## trigonal Ge₂Te₃ (P-31m)
Meep, on r2SCAN+rVV10 results
wire-grid polarizer extinction ratio at 365 nm: 47.7 dB
transmittance of the wire-grid polariser at a wavelength of 365 nm: 60 %

## (301) tetragonal Zr₅Si₃ surface (I4/mcm)
DFT (r2SCAN) results
γ_surf: 1.9 J m⁻²